DFT results

* Cs$_2$PbC$_{14}$Bi$_6$ (Pm, monoclinic): r2SCAN+rVV10, for its lowest face surface energy γ 0.17 J/m2, work function 2.38 eV
* CsCl-type ruthenium monosilicide: r2SCAN+rVV10, for its lowest face surface energy γ 2.01 J/m2, work function 5.05 eV